First-principles data

At the EV93 level, trigonal Ba2CaSrNb2O9 in #164 shows a mean electron mass of 0.97 m_e.
According to r2SCAN, Mg2NiO3 in Immm (-1.5% uniaxial strain along [100]) has a highest zone-centre vibration of the computed cell of 574.9 cm⁻¹, a largest spin moment on one atom of 1.635 μB, an energy relative to the unstrained cell of 2.096 meV/atom and a uniaxial stress, positive in tension of -4.911 GPa.
At the r2SCAN+D3(BJ) level, NbZrS2Te2 in Cm shows an energy of formation of -1.14 eV/atom.
According to HSE06, Ruddlesden-Popper Ba2ZrO4 in #139 (+2% axial strain in the [100] direction) has a calculated smallest direct gap of 4.689 eV.